HfVSi₂C₄ (space group P3m1) / WC (remark: doubtful: it includes the strain energy of another functional's geometry) / formation energy from the elements: -0.04 eV/atom
HfWSi₂C₄ (space group P3m1) / r2SCAN meta-GGA / mass density: 7.891 g/cm3 / nearest-neighbor distance averaged over all atoms: 1.952 angstrom / a-axis length: 3.206 angstrom / lattice parameter c: 11.03 angstrom / average distance from the Hf site to its 4 nearest neighbors: 2.133 angstrom
AgCu₄Sn (space group F4̄3m) / r2SCAN meta-GGA / resistivity ρ at 300 K: 12.0 uOhm cm
RbCrSe₂ (space group R3m) / HSE06 hybrid DFT / calculated band gap: 1.64 eV
Hf₂SnSiO₈ (space group Cmm2) / revPBE0 / calculated E_g^dir: 5.508 eV
Nb6Mn4CoPd (space group I4/mmm) / r2SCAN meta-GGA / volume: 15.5 A^3/atom
CsLiGeF₆ (space group P312) / HISS / calculated E_g^dir: 9.688 eV / Voigt–Reuss–Hill shear modulus: 12.37 GPa / Hill-averaged Young's modulus: 32.15 GPa / second-order elastic constant C11: 44.16 GPa / second-order elastic constant C12: 18.48 GPa / second-order elastic constant C13: 15.97 GPa
SnSi₄Ge₃C₂ (space group Imm2) / PET-MAD-S 1.6 (machine-learned potential) / Voigt–Reuss–Hill shear modulus: 62.43 GPa / Hill-averaged Young's modulus: 156.6 GPa / maximum zone-centre phonon frequency ω_max of the modelled cell: 711.7 cm-1 / mixing energy relative to SnSi₄Ge₅ and SnSi₄C₅ in the Imm2 structure: 283.5 meV/atom / Poisson's ratio (Hill): 0.254 / empirical Vickers hardness estimate: 9.427 GPa
Cd₃Pt₄Li (space group I4/mmm) / PET-OMAD-S (machine-learned potential) / bulk modulus K: 146 GPa
Ta₃Mo₃Pt₂ (space group R32) / DFT-LDA / density of states within about 0.4 eV of the Fermi energy: 0.988 states/eV per atom
Y₆InAgZn₄ (space group I4/mmm) / r2SCAN meta-GGA / formation energy from the elements: -0.44 eV/atom
In₂TeS (space group Pmn2₁) / DFT (PBEsol) (remark: doubtful: the cell and its end members may not have kept one structure) / mixing energy relative to InS and InTe in the Pnnm structure: 37.92 meV/atom